Computed values

PbB2O3F2 in P31m
functional: r2SCAN+rVV10
formation energy: -2.7 eV per atom